Calculated properties

- oxygen vacancy in amorphous mixed In–Zn oxide, metal ratio In:Zn = 5:1, 174-atom supercell, sample 6: r²SCAN (remark: a learned potential made the glass; not checked against measurements; the RPA puts such levels lower in energy) CTL (+2/0) depth from the CBM, most stable site at each charge -0.82 eV
- amorphous GaZnO_x (Ga/Zn = 2/1), O atom (bonded to 2 Ga and 1 Zn; 2.91 Å from the defect) (the higher in shift of 2 such) at an O vacancy (charge 0; the missing O was bonded to 3 Ga; nearest metals Ga at 1.6 Å, Ga at 1.7 Å, Ga at 2.4 Å, Ga at 2.8 Å and Zn at 3.1 Å): r²SCAN (remark: not checked against measurements; a learned potential made the glass; includes a lasting rearrangement of the glass; with the core hole its sign may differ) initial-state O 1s core-level binding energy shift relative to the O average in the defect-free film 0.22 eV, O 1s binding energy shift in the initial-state approximation, relative to the same atom without the defect -0.09 eV
- hydroxylated m-HfO2(-111) with 2.3 terminal and 2.3 bridging OH groups per nm², band of the skeletal bend at C bonded to C and three F (mixed with the skeletal bend at C bonded to C and two O; the 3rd highest in wavenumber of 4 such; 3 modes per cell) at the reacting site after the step OH* + CF3COOH → O2CCF3* + H2O, supercell cross-section 1.3 nm²: r2SCAN+rVV10 (remark: such values missed their lab check in r2SCAN+rVV10; the product may have lower forms) lowest harmonic frequency in the band 476 1/cm, ν̃_harm of the band's highest-wavenumber component 516 1/cm, harmonic vibrational frequency for an electric field normal to the surface 485 1/cm
- a-InGaZnO (In:Ga:Zn = 1:1:4), O atom (bonded to 2 In, 1 Ga and 1 Zn; 2.72 Å from the defect) at an O vacancy (charge +2; the missing O was bonded to 1 In, 1 Ga and 1 Zn; nearest metals In at 2.3 Å, Zn at 2.5 Å, Ga at 2.7 Å, In at 3.4 Å and In at 3.5 Å): r²SCAN (remark: not checked against measurements; a learned potential made the glass; without the cell's charged background, about 0.2 eV higher per unit of positive charge; with the core hole its sign may differ) initial-state O 1s core-level binding energy shift relative to the O average in the defect-free film 0.33 eV, O 1s binding energy shift in the initial-state approximation, relative to the same atom without the defect -0.16 eV
- tetragonal PbTiO3, Nb on the Ti site (NbTi): DD-RSH-CAM (remark: less sure for a partly filled d or f shell; this method missed its lab check) E(1+/0) - E_VBM 3.08 eV, donor ionization energy (1+/0) 0.80 eV
- solid Ru(C18H24) (C18H24 has SMILES CC(C)C(c1ccc[cH-]1)C([c-]1cccc1)C(C)C), P21 molecular crystal, primitive cell of 2 formula units: rev-vdW-DF2 average ruthenium–carbon bond length 2.174 Å, shortest intermolecular C···H distance 2.69 Å, closest intermolecular H···H contact 2.19 Å, closest intermolecular C···C contact 3.41 Å, shortest intermolecular Ru···C distance 4.15 Å
- amorphous Al2O3 with 7.2 F per nm², reaction AlH* + F* + SiH4(g) → AlH2* + SiH3F(g) at a top Al atom (originally bonded to 2 O and 2 F), 1.11 nm² cell: RPBE//r2SCAN+rVV10 (remark: not checked against measurements; a state may be metastable; one patch of a glass that a learned potential made; the surface is metastable, as it has a lower form) reaction energy for uptake of the ligand 0.82 eV
- amorphous In-Zn oxide (In:Zn = 1:5), O atom (bonded to 4 Zn; 3.04 Å from the defect) at an O vacancy holding two H (charge +2; as one H on metal and a hydroxyl; the missing O was bonded to 1 In and 3 Zn; nearest metals Zn at 1.9 Å, Zn at 2.2 Å, In at 2.3 Å, Zn at 2.8 Å and Zn at 3.1 Å): LAK on r2SCAN geometries (remark: such values missed their lab check; a learned potential made the glass) ¹⁷O quadrupole coupling C_Q (eQV_zz/h) 2.35 MHz
- orthorhombic ZrVP (space group Pnma), structure optimized with r2SCAN, axes chosen so that c > a > b: GGA-PBEsol areal ballistic conductance for transport normal to the (001) plane 0.386 ×10¹⁵ S/m², areal ballistic conductance for transport normal to the (100) plane 0.414 ×10¹⁵ S/m², areal ballistic conductance for transport normal to the (010) plane 0.360 ×10¹⁵ S/m², areal ballistic conductance for transport normal to the (110) plane 0.368 ×10¹⁵ S/m², areal ballistic conductance for transport normal to the (101) plane 0.405 ×10¹⁵ S/m², areal ballistic conductance for transport normal to the (011) plane 0.355 ×10¹⁵ S/m²
- tetragonal Al3Ta (space group I4/mmm), antisite Ta on the Al sublattice (TaAl), Al site (2b) in the TiAl3-type structure: PBEsol + dilute-defect thermodynamics (remark: not checked against measurements) low-temperature effective formation energy at exact stoichiometry 1.29 eV
- amorphous SiO2 surface bearing 4.1 OH groups per nm², WCl5 adsorbed on a full inhibitor layer of bis(dimethylamino)dimethylsilane (bound by SiMe2(NMe2)2 + H* → SiC4H12N* + C2H7N; 2.1 per nm²), simulation cell cross-section 1.45 nm²: rev-vdW-DF2//r2SCAN+rVV10 (remark: not checked against measurements; one patch of a glass that a learned potential made; the slab has a lower form) molecular adsorption energy, E(surface + molecule) − E(surface) − E(molecule) -0.95 eV
- bare W(110), reaction Hf(NMe2)4 → C8H23HfN4* + H* (by C-H scission; Hf(NMe2)4 = tetrakis(dimethylamido)hafnium) at a full inhibitor layer of methoxytrimethylsilane (bound by SiMe3(OMe) → SiC4H11O* + ½ H2; 2.7 per nm²), less one molecule per cell,, 1.48 nm² cell: r2SCAN+rVV10 reacting C-H distance at the transition state 1.37 Å, reacting H-W distance at the transition state 1.89 Å, reacting C-W distance at the transition state 2.50 Å
- first intermediate in the aqueous oxidation of the Ge-Si bond of Ge(SiH3)2F-SiH3 (a cluster model of SiGe) by HO2⁻, 3 further explicit waters, etchant at 1 mol/L, multistep oxidation; at this point: with the bond whole: ωB97M-V/SMD//B3LYP-D4 WBI(Ge–Si_leaving) 0.51, IAO net charge q(Ge) of the central atom 0.19 e, IAO partial charge of the leaving silicon atom 0.80 e
- Hf0.5Zr0.5O2 with the antipolar Pbca structure, +1% biaxial strain relative to the polar phase's (111) plane, lowest-energy orientation for this phase, one Hf16Zr16O64 SQS cell: r2SCAN+rVV10 effective CN of Hf 6.9, average bond length of Hf 2.145 Å, effective CN of Zr 6.8, average bond length of Zr 2.157 Å, effective CN of O 3.5, average bond length of O 2.149 Å
- amorphous In-W oxide (In:W = 14:1): r²SCAN (remark: a learned potential made the glass; not checked against measurements) electron effective mass (mean) 0.228 mₑ, high-frequency relative permittivity (ε_∞) 4.60, density 7.04 g/cm³
- organosilica glass (SiCOH) with Si:CH3 = 3:1 (model composition Si30C10O55H30), one CH4 molecule, site of lowest insertion energy in one supercell, nearest atom of the unperturbed glass 2.52 Å from its center, tightest contact H–H 2.38 Å: PBE0-D3(BJ) on r2SCAN+rVV10 geometries (remark: not checked against measurements; the glass is a bond-switching model) insertion energy (from the gas phase, negative when bound) -0.29 eV